ordered Sn0.5Si0.5O2 (Imm2) | SevenNet-0+D3(BJ) (machine-learned potential) | volume 21 Å³ per atom
Cd4AsPCl2 (P1) | PET-OMat-S+D3(BJ) (machine-learned potential) | volume 28 Å³ per atom
MgZn2O3 (P3m1), under 16 GPa | DFT (PBE) | volume 11 Å³ per atom
ordered W0.5Mo0.5 (Cmmm), under biaxial strain of -2% in the (100) plane | EAM (force field) | volume 15 Å³ per atom